Calculated properties

CuPt-ordered InAlP₂ (space group R3m), (112̄0) facet, 8.1 Å slab by PET-OMAD-S (machine-learned potential) → specific surface energy 0.80 J/m^2
HfZrN₂ (space group Pmmn), (100) facet, 7.9 Å slab by DFT-PBEsol → E_vac − E_F 3.87 eV
FeAs₂ (space group Pnnm), (100) facet, 10.5 Å slab by DFT (r2SCAN) → mean nearest-neighbour distance 2.309 Å, z_max − z_min of the slab's atomic positions 9.809 Å, separation of the closest pair of atoms 2.254 Å
SiGe₅N₈ (space group Pm), V_N⁰ (site 1 of 8), 28 atoms/cell by DFT-PBE (remark: doubtful: the moment doesn't fit the electron count, so bands are partly filled on this k-mesh) → total magnetization of the cell 0.890 μB, largest on-site spin moment 0.160 μB
VS₂ (space group P3̄m1), 2D form, 2-layer by DFT-PBE → near-Fermi-level density of states (DOS, window half-width ≈ 0.2 eV) 0.692 states/eV per atom
Fe2CoNi (space group P4/mmm), (110) surface, 8.1 Å film by BLYP (remark: doubtful: the cells may differ in a second way, such as a distortion that only some of them made, so their differences needn't come from the stated change) → magnetic moment 1.96 Bohr magnetons per atom
SnGeSiN₄ (space group P2₁/m) by PET-OMat-S (machine-learned potential) (remark: without LO-TO splitting) → highest phonon wavenumber at q = 0 (without LO–TO splitting) 935 cm^-1
TiMo₃Al₂C₂ (space group P3m1), B_C (next to 3 Mo and 3 Ti), 1 out of 8 by DFT-PBEsol → a-axis lattice constant 3.011 Å, unit cell dimension c 13.43 Å, average of the 6 shortest interatomic distances from the doping site 2.127 Å, change in average atomic volume 0.609 %